rhombohedral magnesium zirconate (MgZrO3) (space group R-3, rhombohedral) | r2SCAN | average phonon frequency of the Mg atoms 298 cm⁻¹ | average phonon frequency of the Zr atoms 235 cm⁻¹ | average phonon frequency of the O atoms 434 cm⁻¹
CaSiTeO6 (space group P312) | r2SCAN | average phonon frequency of the Ca atoms 208 cm⁻¹ | average phonon frequency of the Si atoms 493 cm⁻¹ | average phonon frequency of the Te atoms 267 cm⁻¹ | average phonon frequency of the O atoms 512 cm⁻¹
NaCl-type tin arsenide | r2SCAN | average phonon frequency of the Sn atoms 94 cm⁻¹ | average phonon frequency of the As atoms 125 cm⁻¹
ZnIrAsO6 (space group P-31c) | r2SCAN | mean vibrational frequency 387 cm⁻¹ | Debye temperature θD from the average phonon frequency 743 K | largest frequency gap in the phonon band structure 35 cm⁻¹ | ZPE 72.0 meV/atom | mass-specific isochoric heat capacity at 298 K 0.384 kJ/(kg K)
tetragonal BiGaAlSe4 (space group P4/nnc, tetragonal) | r2SCAN+rVV10 | average phonon frequency of the Bi atoms 74 cm⁻¹ | average phonon frequency of the Ga atoms 177 cm⁻¹ | average phonon frequency of the Al atoms 308 cm⁻¹ | average phonon frequency of the Se atoms 144 cm⁻¹
orthorhombic Co6GaAl5 (space group Cmmm, orthorhombic) | r2SCAN | average phonon frequency of the Co atoms 227 cm⁻¹ | average phonon frequency of the Ga atoms 202 cm⁻¹ | average phonon frequency of the Al atoms 331 cm⁻¹
LiNbO3-type ZnSnO3 (space group R3c) | r2SCAN | average phonon frequency of the Zn atoms 175 cm⁻¹ | average phonon frequency of the Sn atoms 212 cm⁻¹ | average phonon frequency of the O atoms 447 cm⁻¹
cubic NiZr6Cl15 (space group Im-3m, cubic) | r2SCAN | mean vibrational frequency 177 cm⁻¹ | Debye temperature θD from the average phonon frequency 339 K | largest frequency gap in the phonon band structure 22 cm⁻¹ | ZPE 32.8 meV/atom | mass-specific isochoric heat capacity at 298 K 0.449 kJ/(kg K)